Calculated properties

Compound & Symmetry & Functional & Remark & Formation energy [eV/atom] \\
\hline
cubic TiRu3B & Pm-3m, cubic & SevenNet-0 (machine-learned potential) & - & -0.36 \\
monoclinic Cs2NaInI4 & P2/m, monoclinic & rSCAN & doubtful: it includes the strain energy of another functional's geometry & -1.44 \\
tetragonal MgSnBi2 & I-42d, tetragonal & r2SCAN+D3(BJ) & doubtful: it includes the strain energy of another functional's geometry & -0.02 \\
orthorhombic ordered HgS0.75Te0.25 & Amm2, orthorhombic & BEEF-vdW & - & -0.02 \\